Relaxed structures from a DFT study of the aqueous half-reaction [WOF2(OH)(H2O)2] + e⁻ ⇌ [WF2(OH)3(H2O)]⁻

They can include metastable forms and fragments. Learned potentials proposed many of the starting structures.

A dissolved species (2 F, 5 H, 4 O and 1 W atoms, charge -1, triplet), relaxed in B3LYP-D4 in a continuum of water:
12
pbc="F F F"
W -0.035 -0.501 -0.032
F 0.662 -1.754 1.42
F -0.732 0.757 -1.486
O 0.696 1.262 1.269
O -0.61 -2.066 -1.045
O 1.81 -0.213 -0.724
O -1.656 -0.085 1.047
H -0.012 1.864 1.552
H -1.035 -1.864 -1.895
H 1.855 0.316 -1.536
H 1.368 1.817 0.84
H -2.311 0.467 0.59

A dissolved species (2 F, 3 H, 3 O and 1 W atoms, charge -1, triplet), relaxed in B3LYP-D4 in a continuum of water:
9
pbc="F F F"
W 0.18 0.082 0.225
F -1.049 -0.481 -1.306
F 1.404 0.644 1.753
O 1.727 -0.422 -0.842
O -0.671 -1.229 1.382
O -0.524 1.892 0.122
H -1.203 2.023 -0.561
H 1.511 -0.766 -1.726
H -1.376 -1.745 0.953

A dissolved species (2 F, 5 H, 4 O and 1 W atoms, charge -1, triplet), relaxed in B3LYP-D4 in a continuum of water:
12
pbc="F F F"
W 0.092 0.009 0.458
F 1.839 1.051 0.654
F -1.657 -1.03 0.254
O 1.111 -1.595 -0.138
O 0.036 -0.244 2.389
O -0.929 1.703 0.23
O 0.246 0.35 -1.824
H 0.284 -0.473 -2.339
H -1.88 1.579 0.074
H -0.485 0.869 -2.198
H 2.062 -1.448 -0.262
H -0.719 -0.771 2.703

A dissolved species (2 F, 3 H, 3 O and 1 W atoms, charge -1, triplet), relaxed in B3LYP-D4 in a continuum of water:
9
pbc="F F F"
W 0.008 -0.041 -0.091
F 0.399 -0.854 -1.919
F -0.385 0.773 1.738
O 1.928 0.153 0.148
O -0.88 -1.672 0.486
O -1.016 1.4 -0.9
H 2.452 -0.165 -0.608
H -1.335 2.065 -0.266
H -1.172 -1.659 1.414

A dissolved species (2 F, 1 H, 2 O and 1 W atoms, charge -1, singlet), relaxed in B3LYP-D4 in a continuum of water:
6
pbc="F F F"
W -0.203 -0.425 0.03
F 0.517 0.661 1.538
F -0.923 -1.452 1.486
O 0.461 0.956 -1.09
O -0.641 -1.535 -1.236
H 0.789 1.795 -0.729

A dissolved species (2 F, 5 H, 4 O and 1 W atoms, charge -1, singlet), relaxed in B3LYP-D4 in a continuum of water:
12
pbc="F F F"
W 0.389 -0.198 0.193
F -0.091 -1.026 1.875
F 0.174 -2.139 -0.552
O 2.339 -0.172 0.55
O 0.449 0.426 -1.613
O -1.808 -0.455 -0.158
O 0.638 1.618 1.057
H 2.591 0.679 0.963
H -0.177 2.117 1.199
H -1.998 -1.233 -0.715
H -0.138 0.115 -2.318
H -2.368 0.268 -0.48

A dissolved species (2 F, 1 H, 2 O and 1 W atoms, charge -1, singlet), relaxed in B3LYP-D4 in a continuum of water:
6
pbc="F F F"
W 0.151 0.124 0.347
F 0.738 0.15 2.184
F 1.409 -1.408 0.234
O -0.489 -0.508 -1.327
O -0.623 1.68 0.375
H -1.185 -0.039 -1.813

A dissolved species (2 F, 5 H, 4 O and 1 W atoms, charge -1, singlet), relaxed in B3LYP-D4 in a continuum of water:
12
pbc="F F F"
W 0.295 -0.156 0.089
F -0.201 -0.755 2.03
F 0.531 -2.051 -0.226
O 2.232 0.166 0.355
O 0.694 0.347 -1.808
O -1.85 -0.76 -0.07
O -0.346 1.582 0.581
H 2.712 0.442 -0.456
H -0.923 1.73 1.345
H -2.469 -0.315 -0.669
H 1.625 0.618 -1.963
H -2.3 -0.847 0.791

A dissolved species with 12 outer waters (2 F, 29 H, 16 O and 1 W atoms, charge -1, triplet), relaxed in B3LYP-D4 in a continuum of water:
48
pbc="F F F"
W 0.051 0.424 1.085
F 1.822 1.383 1.12
F -1.799 -0.566 1.174
O 0.928 -1.264 0.4
O 0.269 0.155 3.011
O -0.839 2.19 1.01
O -0.144 0.619 -1.144
H -0.265 -0.234 -1.616
H -1.818 2.179 0.958
H -0.717 1.291 -1.596
H 1.786 -1.057 -0.033
H -0.46 -0.325 3.439
O 2.429 -1.448 3.794
H 1.737 -0.789 3.565
H 2.142 -2.235 3.289
O -1.691 2.376 -2.506
H -1.529 2.264 -3.455
H -2.563 1.936 -2.335
O 0.359 3.718 -0.921
H -0.29 3.536 -1.624
H -0.031 3.227 -0.154
O -1.602 -2.794 2.798
H -0.681 -3.069 2.603
H -1.732 -2.008 2.23
O -3.637 1.518 0.965
H -3.848 1.433 0.01
H -3.165 0.685 1.165
O 2.62 2.319 -1.818
H 1.812 2.782 -1.485
H 2.584 2.42 -2.781
O -3.9 0.985 -1.786
H -4.722 0.93 -2.295
H -3.59 0.048 -1.652
O 3.157 -0.308 -1.081
H 2.922 0.617 -1.343
H 3.408 -0.755 -1.903
O -2.954 -1.456 -1.112
H -2.598 -1.177 -0.24
H -2.148 -1.749 -1.585
O 1.092 -3.31 2.106
H 1.352 -4.123 1.648
H 1.064 -2.599 1.407
O -0.319 -2.058 -1.854
H 0.301 -2.433 -2.498
H 0.178 -1.985 -0.997
O 4.908 -0.528 1.053
H 4.324 -0.429 0.266
H 5.797 -0.337 0.721

A dissolved species with 12 outer waters (2 F, 29 H, 16 O and 1 W atoms, charge -1, triplet), relaxed in B3LYP-D4 in a continuum of water:
48
pbc="F F F"
W -0.287 0.452 0.542
F 1.211 1.881 0.626
F -1.689 -1.028 0.378
O 1.059 -1.045 0.439
O -0.469 0.531 2.483
O -1.576 1.926 0.157
O -0.102 0.424 -1.686
H 0.262 -0.432 -2.031
H -2.518 1.703 0.308
H -0.926 0.614 -2.208
H 1.992 -0.765 0.392
H -1.356 0.242 2.806
O 1.533 -3.578 1.194
H 0.834 -4.16 0.86
H 1.232 -2.657 0.976
O -1.842 3.508 -1.971
H -2.568 4.121 -1.781
H -1.698 3 -1.122
O -2.348 1.086 -3.045
H -2.309 1.039 -4.012
H -2.284 2.047 -2.807
O -3.151 -0.014 3.12
H -3.589 0.387 2.334
H -3.46 0.511 3.873
O 2.803 1.396 -1.566
H 2.268 1.655 -0.785
H 2.134 1.075 -2.191
O 4.042 -0.611 -0.057
H 3.669 -0.048 -0.771
H 3.924 -1.554 -0.318
O 3.704 -3.333 -0.505
H 2.924 -3.515 0.075
H 3.406 -3.558 -1.399
O -3.735 -0.603 -1.278
H -2.961 -0.862 -0.725
H -3.345 -0.021 -1.965
O 0.928 -2.035 -2.118
H 1.824 -2.049 -2.489
H 1.059 -1.888 -1.15
O 1.774 -0.202 3.946
H 0.928 0.019 3.494
H 2.446 0.196 3.349
O 3.412 1.081 2.061
H 2.63 1.465 1.611
H 3.721 0.405 1.419
O -4.228 1.089 0.792
H -5.037 1.619 0.742
H -4.24 0.485 0.005

A dissolved species (2 F, 5 H, 4 O and 1 W atoms, doublet), relaxed in B3LYP-D4 in a continuum of water:
12
pbc="F F F"
W 0.845 0.105 0.402
F 1.086 1.921 1.05
F 0.011 -0.332 2.142
O 2.421 -0.54 0.61
O 0 -1.693 -0.393
O 0.819 0.77 -1.437
O -1.398 0.787 0.228
H -2.045 0.364 0.816
H -0.292 -1.699 -1.323
H -1.797 0.796 -0.657
H -0.659 -2.193 0.122
H 1.008 1.715 -1.561

A dissolved species (2 F, 3 H, 3 O and 1 W atoms, doublet), relaxed in B3LYP-D4 in a continuum of water:
9
pbc="F F F"
W 0.58 0.231 0.469
F 0.008 -0.787 2.024
F 2.393 -0.111 1.074
O 0.487 1.933 0.58
O -1.377 -0.236 -0.188
O 1.191 -0.349 -1.273
H -2.149 -0.165 0.402
H 0.537 -0.443 -1.986
H -1.67 -0.073 -1.102

A dissolved species (2 F, 5 H, 4 O and 1 W atoms, doublet), relaxed in B3LYP-D4 in a continuum of water:
12
pbc="F F F"
W -0.273 0.843 -0.482
F 0.854 2.41 -0.268
F -1.233 1.402 1.155
O -1.176 -1.083 -0.248
O -1.353 1.368 -1.707
O 1.008 0.028 1.314
O 1.215 0.026 -1.46
H 1.169 -0.924 -1.653
H 0.555 -0.145 2.155
H 1.577 -0.741 1.146
H -1.645 -1.301 0.578
H -0.698 -1.883 -0.531

A dissolved species with 12 outer waters (2 F, 29 H, 16 O and 1 W atoms, doublet), relaxed in B3LYP-D4 in a continuum of water:
48
pbc="F F F"
W 0.302 -0.907 1.094
F 0.454 0.584 2.339
F -1.307 -1.459 2.125
O 1.465 -1.996 1.729
O -0.406 -2.15 -0.423
O 1.349 0.136 -0.23
O -1.357 0.494 0.164
H -2.319 0.268 0.282
H -0.031 -2.099 -1.358
H -1.209 0.607 -0.804
H -1.404 -2.326 -0.475
H 1.67 1.016 0.081
O 3.066 -1.242 -1.742
H 3.525 -0.64 -2.347
H 2.471 -0.661 -1.194
O -0.711 3.035 1.1
H -0.977 2.157 0.736
H -1.12 3.69 0.514
O 0.606 -1.94 -2.84
H 1.554 -1.808 -2.599
H 0.271 -1.027 -2.985
O -3.267 0.129 3.205
H -2.886 1.035 3.301
H -2.499 -0.441 2.998
O 4.769 -1.155 0.617
H 4.229 -1.241 -0.193
H 4.406 -0.368 1.08
O -3.913 -0.196 0.613
H -4.63 0.361 0.273
H -3.858 -0.032 1.593
O -2.145 2.656 3.464
H -1.647 2.876 2.642
H -2.804 3.36 3.557
O -0.248 0.661 -2.355
H 0.485 0.588 -1.692
H -0.117 1.505 -2.811
O 2.009 2.664 0.677
H 2.323 3.29 0.007
H 1.069 2.909 0.859
O -2.978 -2.56 -0.483
H -3.325 -2.66 -1.383
H -3.406 -1.747 -0.124
O 3.839 1.072 2.082
H 3.215 1.685 1.635
H 4.586 1.628 2.351
O 0.222 -3.64 -5.007
H 0.311 -3.102 -5.807
H 0.369 -3.009 -4.265

A dissolved species with 12 outer waters (2 F, 29 H, 16 O and 1 W atoms, doublet), relaxed in B3LYP-D4 in a continuum of water:
48
pbc="F F F"
W 0.987 -0.4 1.226
F 2.425 0.556 2.131
F 0.611 -1.133 3.036
O 1.784 -1.791 0.571
O -0.869 -0.964 0.416
O 1.099 0.946 -0.207
O -0.436 1.139 2.112
H -1.215 0.707 2.555
H -0.984 -1.051 -0.578
H -0.809 1.716 1.397
H -1.414 -1.648 0.903
H 0.253 1.428 -0.378
O -2.468 -0.232 3.287
H -3.376 0.07 3.135
H -2.412 -1.128 2.889
O 2.8 -2.454 -1.953
H 2.407 -3.282 -2.267
H 2.473 -2.351 -1.033
O 1.4 -0.187 -2.694
H 1.364 0.226 -1.797
H 1.938 -1.004 -2.557
O -1.131 -1.007 -2.197
H -1.374 -1.835 -2.638
H -0.222 -0.767 -2.523
O 2.563 3.064 -1.232
H 2.166 2.286 -0.778
H 2.695 2.751 -2.156
O 0.266 4.57 -1.141
H 0.028 4.838 -2.041
H 1.125 4.082 -1.236
O 2.812 1.915 -3.784
H 2.298 1.118 -3.506
H 2.266 2.344 -4.46
O -1.191 2.466 -0.137
H -1.804 2.09 -0.814
H -0.778 3.275 -0.527
O -2.746 1.241 -2.035
H -2.246 0.401 -2.151
H -3.62 0.973 -1.713
O -2.057 -2.72 1.961
H -2.8 -3.246 1.628
H -1.271 -3.326 1.972
O 0.298 -4.102 1.78
H 0.858 -3.452 1.313
H 0.276 -4.878 1.199
O -0.579 -0.367 5.409
H -1.414 -0.238 4.918
H 0.025 -0.64 4.692

A dissolved species (2 F, 5 H, 4 O and 1 W atoms, charge -1, triplet), relaxed in B3LYP-D4 in a continuum of water:
12
pbc="F F F"
W -0.37 0.226 0.121
F -0.304 0.539 2.138
F -0.436 -0.089 -1.898
O -0.922 -1.666 0.407
O 1.664 -0.858 0.259
O 0.913 1.719 -0.173
O -2.088 1.146 0.063
H -1.105 -2.161 -0.408
H 1.105 1.91 -1.105
H -2.482 1.204 -0.824
H 1.64 -1.659 0.808
H 2.385 -0.31 0.613

A dissolved species (2 F, 5 H, 4 O and 1 W atoms, charge -1, triplet), relaxed in B3LYP-D4 in a continuum of water:
12
pbc="F F F"
W -0.33 0.066 -0.324
F 0.81 -1.492 -0.996
F -1.467 1.621 0.354
O 1.073 1.342 -0.934
O -1.47 -0.069 -1.898
O -1.223 -1.183 0.943
O 0.961 0.306 1.578
H -1.201 -0.755 -2.532
H -0.89 -2.094 0.906
H 1.906 0.449 1.401
H 0.911 -0.455 2.179
H 0.92 2.265 -0.676

A dissolved species (2 F, 5 H, 4 O and 1 W atoms, charge -1, singlet), relaxed in B3LYP-D4 in a continuum of water:
12
pbc="F F F"
W 0.368 0.245 -0.295
F -1.615 0.467 -0.723
F 0.568 2.107 -1.118
O -0.224 1.685 1.336
O 1.955 0.081 0.442
O 0.582 -0.766 -2.043
O -0.28 -1.746 0.383
H -0.365 -1.945 1.328
H -0.298 2.577 0.946
H 0.078 -2.548 -0.042
H 0.278 -1.69 -2.042
H -1.047 1.535 1.828

A dissolved species (2 F, 1 H, 2 O and 1 W atoms, charge -1, singlet), relaxed in B3LYP-D4 in a continuum of water:
6
pbc="F F F"
W -0.156 0.082 -0.434
F 0.358 -0.582 -2.163
F 0.792 -1.563 0.166
O -1.276 1.284 -1.009
O -0.146 0.601 1.391
H 0.428 0.177 2.048

A dissolved species (2 F, 3 H, 3 O and 1 W atoms, charge -1, singlet), relaxed in B3LYP-D4 in a continuum of water:
9
pbc="F F F"
W 0.237 -0.38 -0.809
F 0.185 -2.103 0.222
F 0.703 -1.594 -2.266
O 1.55 0.389 0.475
O -0.234 0.95 -1.843
O -0.981 0.412 0.882
H 1.219 0.605 1.368
H -1.927 0.457 0.669
H -0.752 1.264 1.302

A dissolved species (2 F, 3 H, 3 O and 1 W atoms, charge -1, singlet), relaxed in B3LYP-D4 in a continuum of water:
9
pbc="F F F"
W -0.861 -0.212 -0.314
F -1.098 -0.009 1.667
F -2.784 -0.544 -0.218
O -0.658 -0.924 -1.899
O -0.039 1.592 -0.51
O 1.275 -0.504 0.212
H 0.903 1.701 -0.278
H 1.827 0.203 0.601
H 1.436 -1.303 0.739

A dissolved species with 12 outer waters (2 F, 29 H, 16 O and 1 W atoms, charge -1, triplet), relaxed in B3LYP-D4 in a continuum of water:
48
pbc="F F F"
W -0.385 -0.128 -0.945
F 0.829 -1.688 -1.563
F -1.606 1.426 -0.417
O 1.139 1.114 -1.371
O -1.289 -0.122 -2.672
O -1.536 -1.359 0.098
O 0.735 -0.064 1.035
H -0.88 -0.708 -3.339
H -1.174 -2.246 0.315
H 1.711 -0.144 0.887
H 0.476 -0.68 1.774
H 1.043 2.044 -1.06
O 2.156 -3.352 0.007
H 2.716 -2.831 0.602
H 1.739 -2.688 -0.591
O -0.331 -3.705 1.246
H -0.254 -3.104 2.017
H 0.564 -3.673 0.839
O 0.861 -1.477 -4.293
H 0.963 -1.721 -3.35
H 1.225 -0.564 -4.323
O 1.728 1.186 -3.996
H 1.601 1.176 -3.008
H 2.638 1.482 -4.146
O 3.231 0.085 0.003
H 2.621 0.54 -0.634
H 3.776 0.79 0.382
O -2.565 -0.568 2.45
H -2.278 -0.849 1.537
H -2.476 0.416 2.434
O 0.922 3.684 -0.282
H 0.866 3.365 0.65
H 1.765 4.159 -0.334
O -2.197 2.147 2.073
H -1.289 2.361 2.369
H -2.059 1.94 1.119
O -0.93 2.223 -4.178
H -1.197 1.46 -3.619
H 0.03 2.071 -4.284
O -0.147 -1.583 3.076
H 0.206 -1.433 3.966
H -1.062 -1.197 3.063
O 0.598 2.468 2.184
H 0.697 1.55 1.838
H 1.251 2.553 2.895
O -5.133 -1.397 2.954
H -5.095 -1.857 3.805
H -4.205 -1.1 2.788

A dissolved species with 12 outer waters (2 F, 29 H, 16 O and 1 W atoms, charge -1, triplet), relaxed in B3LYP-D4 in a continuum of water:
48
pbc="F F F"
W -0.488 0.305 0.652
F 0.687 -1.173 -0.175
F -1.592 1.737 1.563
O 0.324 1.53 -0.69
O -2.109 -0.019 -0.458
O -0.903 -1.031 2.086
O 1.252 0.863 1.901
H -1.929 -0.491 -1.298
H -1.173 -1.921 1.778
H 2.136 0.824 1.446
H 1.316 0.341 2.742
H 0.632 2.425 -0.413
O 1.123 4.07 0.098
H 0.673 4.096 0.973
H 2.083 3.962 0.293
O -0.383 3.953 2.445
H 0.148 3.72 3.221
H -0.84 3.117 2.19
O -4.174 -2.035 -2.746
H -3.238 -1.764 -2.882
H -4.24 -2.912 -3.154
O -0.374 -3.375 -1.246
H 0.138 -2.634 -0.854
H -1.042 -3.553 -0.545
O 0.851 -0.714 4.059
H 0.133 -0.993 3.424
H 1.436 -1.483 4.139
O 3.822 3.596 0.549
H 4.369 3.892 -0.194
H 3.81 2.611 0.483
O -2.086 -3.433 0.945
H -2.407 -4.204 1.435
H -2.896 -2.935 0.653
O 0.551 0.523 -3.122
H 0.427 1.199 -3.805
H 0.451 0.999 -2.244
O 2.807 -0.561 -1.667
H 2.341 -0.078 -2.376
H 2.057 -0.893 -1.122
O -4.067 -1.806 0.064
H -3.405 -1.068 0.001
H -4.233 -2.013 -0.882
O -1.463 -1.41 -2.901
H -0.745 -0.752 -3.057
H -1.053 -2.157 -2.405
O 3.576 0.863 0.522
H 3.375 0.403 -0.337
H 4.32 0.378 0.911
